Simulation summary

| compound | space group | method | remark | result |
|---|---|---|---|---|
| Dy$_{2}$Fe$_{12}$P$_{7}$ | Pm | r²SCAN | - | C11 207 GPa; C12 107 GPa; C13 59.0 GPa; C22 206 GPa; C23 82.3 GPa; C33 220 GPa |
| beta-TiPt | - | r²SCAN | elastically unstable | C11 181 GPa; C12 210 GPa; C44 49.5 GPa |